LAK on r²SCAN geometries run on InGaZnO4 in the amorphous state, O atom (bonded to 1 In, 1 Ga and 1 Zn; 2.95 Å from the defect) at an O vacancy (charge +2; the missing O was bonded to 3 In and 1 Zn; nearest metals In at 2.1 Å, Zn at 2.2 Å, In at 2.4 Å, In at 2.9 Å and Ga at 3.0 Å) (remark: such values missed their lab check; a learned potential made the glass) finished: quadrupole coupling C_Q of ¹⁷O = 4.30 MHz